Computed values

compound  symmetry  case  method  remark  result
pristine Ta(110)  -  C atom (bonded to H, N and C, and to Ta of the surface; C-N 1.45 Å, C-C 1.50 Å, C-surface Ta 2.35 Å) of intact adsorbed pyridine, at a coverage of 0.81/nm²  r²SCAN ΔSCF on r²SCAN+rVV10 geometries  its lab check passed, but had no case like this  core-level C 1s binding energy (from the Fermi level, calibrated to one measured line) 284.63 eV
bilayer of GaSe-type GaInS2 (S-Ga-In-S from the bottom) on HfSe2 sliding from AbC AccA to AbC BaaB stacking  -  stacking listed bottom to top, anions in uppercase, layers strained to a common in-plane lattice constant  r²SCAN+rVV10  not checked against measurements  lattice constant 3.728 Å; biaxial strain of the HfSe2 layer -0.54 %; biaxial strain of the GaSe-type GaInS2 (S-Ga-In-S from the bottom) layer 0.51 %; magnitude of the electrostatic potential step across a lone GaSe-type GaInS2 layer on this lattice 0.381 V; change in the electrostatic potential step (vacuum above minus below) -53.7 mV; switchable 2D polarization (half the magnitude of the change in the vertical dipole per area) 0.238 pC/m
Cr₃Si  Pm3̄n  randomly distributed Cr vacancies, starting from ferromagnetic order, with defects on 8% of chromium positions, or 6.2 out of 100 sites in the crystal  r²SCAN on PBEsol geometries  from only one cell; this functional tends to overestimate metals' moments  density of states at the Fermi level 0.61 states/(eV atom)
Y solute at the Σ3 (111)[11̄0] STGB in fcc Cu  -  Γ = 1/0.66 atoms/nm²  RPBE  the same calculation in r2SCAN missed its lab check  segregation energy from a substitutional site in bulk Cu (negative if bound) (most stable site) 0.07 eV
Ni(CO)* → Ni* + CO* on the Si-terminated NiSi₂(111) surface with 10.4 Si nm⁻² preadsorbed  -  A = 1.15 nm²  r²SCAN+rVV10//rev-vdW-DF2  the same calculation in rev-vdW-DF2 missed its lab check on clean surfaces' barriers; the surface itself rearranges; it binds differently on the clean surface; the clean surface's value is doubtful  energy of the transition state less that on the clean surface, both relative to the gas 0.46 eV
RuAl  Pm-3m  dissolved Ga, rich limits set by the pure elements or spontaneous vacancies, ignoring other compounds  RPBE on r²SCAN geometries  the same calculation in r2SCAN missed its lab check; this route is in doubt  equilibrium activation energy of diffusion by Ru vacancies, from its most stable site (Ru-rich) 4.66 eV; equilibrium activation energy of diffusion by Al vacancies, from its most stable site (Ru-rich) 5.08 eV; equilibrium activation energy of diffusion by Ru vacancies, from its most stable site (Al-rich) 2.36 eV; equilibrium activation energy of diffusion by Al vacancies, from its most stable site (Al-rich) 7.86 eV
the reaction Ir(C2H4)2(acac)* → Ir(C2H4)(acac)* + C2H4* on Ir(211) precovered with 4.4 Al per nm²  -  1.82 nm² cell, acac: acetylacetonate  harmonic transition-state theory on rev-vdW-DF2  this method missed its lab check on clean surfaces' barriers; DFT didn't follow the whole path; may be too fast, as any rise to the separated fragments isn't counted  log10 of the reaction probability per collision from the gas (300 °C) 0.0
Br loss from MoO₂Br₂* to give MoO₂Br* and Br* on the Si-terminated (112) facet of tetragonal-phase MoSi₂ already carrying 7.3 H adatoms per nm²  -  A = 1.24 nm²  harmonic transition-state theory on RPBE//rev-vdW-DF2  the saddle has no imaginary mode on a rigid slab; the surface itself rearranges; the layer rearranges into a higher form than its reference, and a lower one may exist; may be too fast, as any rise to the separated fragments isn't counted  log10 of the reaction probability per collision from the gas (300 °C, if the layer doesn't block it) -6.7